DFT results

| Formula | Space group | System | Functional | Mean Fermi velocity [×10⁵ m/s] |
|---|---|---|---|---|
| KHg2 | Imma | r2SCAN structure, axes a < b < c | HSE06 hybrid DFT | 7.56 |